First-principles data

Ga2AlPAs2 (P3m1); MACE-MPA-0 (machine-learned potential); shear modulus (Hill average) 37.56 GPa; Young's modulus (Hill average) 96.69 GPa; elastic constant C11 134.0 GPa; elastic constant C12 52.75 GPa; elastic constant C13 41.29 GPa; elastic constant C33 142.2 GPa
TaSi7C8 (R3m); PET-OMat-S (machine-learned potential); shear modulus (Hill average) 131.3 GPa; Young's modulus (Hill average) 324.1 GPa; elastic constant C11 430.6 GPa; elastic constant C12 96.50 GPa; elastic constant C13 76.51 GPa; elastic constant C33 472.1 GPa
litharge-type SnO; rVV10; shear modulus (Hill average) 22.22 GPa; Young's modulus (Hill average) 56.10 GPa; elastic constant C11 89.70 GPa; elastic constant C12 80.38 GPa; elastic constant C13 16.35 GPa
Li4NaF5 (R-3m); PET-MAD-S 1.6 (machine-learned potential); shear modulus (Hill average) 43.99 GPa; Young's modulus (Hill average) 108.0 GPa; elastic constant C11 123.1 GPa; elastic constant C12 40.89 GPa; elastic constant C13 31.37 GPa; elastic constant C33 140.9 GPa
LuTaO4 (Cmmm); MACE-MPA-0 (machine-learned potential); shear modulus (Hill average) 84.24 GPa; Young's modulus (Hill average) 218.9 GPa
KLaTi2O6 (Amm2); MACE-MPA-0+D3(BJ) (machine-learned potential) (remark: doubtful: the cell is unstable against strain in DFT); shear modulus (Hill average) 104.5 GPa; Young's modulus (Hill average) 264.6 GPa; Poisson's ratio (Hill average) 0.266; longitudinal speed of sound in a polycrystal 7.998 km/s; transverse speed of sound in a polycrystal 4.513 km/s; elastic Debye temperature 653.4 K
HfZrO4 (I-4m2); SevenNet-0+D3(BJ) (machine-learned potential); shear modulus (Hill average) 43.10 GPa; Young's modulus (Hill average) 119.6 GPa; elastic constant C11 327.1 GPa; elastic constant C12 97.60 GPa; elastic constant C13 137.6 GPa; elastic constant C33 213.5 GPa
RuPdCo2Ge4 (Pm); PET-OMat-S (machine-learned potential); shear modulus (Hill average) 61.99 GPa; Young's modulus (Hill average) 163.2 GPa; Poisson's ratio (Hill average) 0.317; longitudinal speed of sound in a polycrystal 5.138 km/s; transverse speed of sound in a polycrystal 2.662 km/s; elastic Debye temperature 362.9 K